Calculated properties

| Crystal | Space group | Case | measured | Functional | Result |
|---|---|---|---|---|---|
| cubic magnesium hexafluorozirconate | - | - | - | r²SCAN | mass per unit volume 3.00 g cm⁻³; energy relative to competing phases -3 meV/atom; cohesion energy 5.55 eV atom⁻¹ |
| Na4HgP2 | R-3m | - | - | r2SCAN+rVV10 | mass per unit volume 3.27 g cm⁻³; energy relative to competing phases -9 meV/atom; cohesion energy 2.22 eV atom⁻¹ |
| BaZnPb | P63/mmc | - | - | PBE | mass per unit volume 6.70 g cm⁻³; energy relative to competing phases 18 meV/atom; cohesion energy 2.40 eV atom⁻¹; electronic DOS g(EF) 0.17 per eV per atom |
| La₂Pd₇Au₃ | R3m | - | - | r2SCAN+rVV10 | mass per unit volume 12.23 g cm⁻³; energy relative to competing phases -12 meV/atom; cohesion energy 4.89 eV atom⁻¹; electronic DOS g(EF) 0.51 per eV per atom |
| TlCu₂(CN)₃ | Cm | - | - | r²SCAN | mass per unit volume 4.32 g cm⁻³; cohesion energy 4.91 eV atom⁻¹ |
| Sc₂BeB₅ | R3̄m | - | - | PBE | mass per unit volume 3.45 g cm⁻³; energy relative to competing phases 8 meV/atom; cohesion energy 6.03 eV atom⁻¹; electronic DOS g(EF) 0.19 per eV per atom |
| Cs₃Zr₂F₁₁ | I4/mmm | - | - | r²SCAN | mass per unit volume 3.67 g cm⁻³; cohesion energy 5.17 eV atom⁻¹ |
| Ta₄ReNi₄Os | P4/mmm | - | - | PBE | mass per unit volume 15.33 g cm⁻³; energy relative to competing phases 18 meV/atom; cohesion energy 7.13 eV atom⁻¹; electronic DOS g(EF) 0.56 per eV per atom |
| cubic perovskite SrVO₃ | - | - | - | r2SCAN+U | mass per unit volume 5.45 g cm⁻³; electronic DOS g(EF) 0.272 per eV per atom |
| ErAuIn | P6̄2m | - | - | r²SCAN | mass per unit volume 11.96 g cm⁻³; energy relative to competing phases -58 meV/atom; electronic DOS g(EF) 0.27 per eV per atom |
| NiFeBO₄ | Pnma | - | - | r²SCAN | mass per unit volume 5.03 g cm⁻³; energy relative to competing phases -13 meV/atom; cohesion energy 5.73 eV atom⁻¹ |
| AlHTe | R3̄ | - | - | r²SCAN | mass per unit volume 3.51 g cm⁻³; energy relative to competing phases 51 meV/atom; cohesion energy 3.02 eV atom⁻¹ |
| lutetium bromide | R3̄ | - | density 5.17 g/cm³ (rhombohedral) | PBE | mass per unit volume 4.34 g cm⁻³; energy relative to competing phases -399 meV/atom; cohesion energy 3.93 eV atom⁻¹ |
| Cr₂OCl₂ | C2/m | - | - | r2SCAN+U | mass per unit volume 3.31 g cm⁻³; energy relative to competing phases 178 meV/atom |
| Na2PdBr6 | P-31m | - | - | r2SCAN+rVV10 | mass per unit volume 4.27 g cm⁻³; cohesion energy 2.58 eV atom⁻¹ |
| Li₅PrO₄ | I4̄ | - | - | r²SCAN | mass per unit volume 4.14 g cm⁻³; energy relative to competing phases 104 meV/atom |
| MgB2N2 | R-3m | - | - | r²SCAN | mass per unit volume 3.40 g cm⁻³; cohesion energy 5.43 eV atom⁻¹ |
| CsInBr₃ | Fm3̄m | - | - | r2SCAN+rVV10 | mass per unit volume 4.38 g cm⁻³; energy relative to competing phases 17 meV/atom; cohesion energy 2.99 eV atom⁻¹ |
| Bi₂OS₂ | P4/nmm | - | - | r2SCAN+rVV10 | mass per unit volume 7.63 g cm⁻³; energy relative to competing phases -5 meV/atom; cohesion energy 3.61 eV atom⁻¹ |
| vacancy-ordered double perovskite Rb2MnCl6 | Fm-3m | - | - | PBE | mass per unit volume 2.80 g cm⁻³; energy relative to competing phases -112 meV/atom; cohesion energy 3.04 eV atom⁻¹ |
| AlCrF5 | C2/m | - | - | r2SCAN+U+rVV10 | mass per unit volume 3.42 g cm⁻³; energy relative to competing phases 23 meV/atom |
| LaCoGe₂ | Cmcm | - | - | r²SCAN | mass per unit volume 7.42 g cm⁻³; electronic DOS g(EF) 0.51 per eV per atom |
| Tl2Cu2ZrTe4 | P42/nnm | no spin | - | r²SCAN | mass per unit volume 6.97 g cm⁻³; cohesion energy 3.47 eV atom⁻¹ |
| NbSe₂Br₂ | C2/m | - | - | r2SCAN+D4 | mass per unit volume 5.20 g cm⁻³; energy relative to competing phases -15 meV/atom |
| VCr | Cmmm | - | - | r²SCAN | mass per unit volume 6.69 g cm⁻³; energy relative to competing phases 64 meV/atom; cohesion energy 4.02 eV atom⁻¹; electronic DOS g(EF) 1.06 per eV per atom |
| LuMnFeO₄ | R3m | - | - | r2SCAN+U | mass per unit volume 6.60 g cm⁻³; energy relative to competing phases 32 meV/atom |
| LuAgSn | P6₃mc | - | - | r²SCAN | mass per unit volume 9.76 g cm⁻³; energy relative to competing phases -89 meV/atom; cohesion energy 4.03 eV atom⁻¹; electronic DOS g(EF) 0.13 per eV per atom |
| Rb₂ThBr₆ | I4/m | - | - | r²SCAN | mass per unit volume 4.19 g cm⁻³; energy relative to competing phases 8 meV/atom; cohesion energy 3.76 eV atom⁻¹ |
| CuMgNi₃O₅ | C2 | - | - | r²SCAN | mass per unit volume 6.20 g cm⁻³; energy relative to competing phases 39 meV/atom; cohesion energy 4.80 eV atom⁻¹ |
| FeAsP | P2/m | - | - | r²SCAN | mass per unit volume 6.49 g cm⁻³; energy relative to competing phases 62 meV/atom; cohesion energy 3.88 eV atom⁻¹ |
| Nd₂Zn₆Ge₃ | P6̄2m | - | - | PBE | mass per unit volume 7.13 g cm⁻³; energy relative to competing phases -12 meV/atom; electronic DOS g(EF) 0.15 per eV per atom |
| YAuCd | P-62m | - | - | r²SCAN | mass per unit volume 9.77 g cm⁻³; energy relative to competing phases -43 meV/atom; cohesion energy 3.61 eV atom⁻¹; electronic DOS g(EF) 0.71 per eV per atom |